First-principles data

Calculations on CO/Ge(111)-(2×2) adatom/rest-atom reconstruction (bare) (adsorbed without dissociation, 0.60/nm²) with r2SCAN+rVV10 (remark: at best metastable, as a reacted form is lower in r2SCAN+rVV10) yield a shortest nonbonded distance from C of the adsorbed species to Ge of the substrate surface of 3.38 Å and a largest C-O bond length change upon adsorption of 0.001 Å.